formula; symmetry; case; theory; substitution energy [eV]
stishovite (silica); P42/mnm; Pt atom occupying a Si lattice site, 1 out of 16; r2SCAN; 7.86